ordered Hf₀.₅Ti₀.₅Au in No. 99, under an applied pressure of 7.5 GPa
functional: LDA
N(E) within ~0.2 eV of EF: 0.487 states/eV per atom
⟨vF⟩: 4.594 10⁵ m/s

ZrNi₂P₂ (zirconium nickel phosphide) in No. 139, +1% (100) biaxial strain
functional: LDA
N(E) within ~0.2 eV of EF: 0.415 states/eV per atom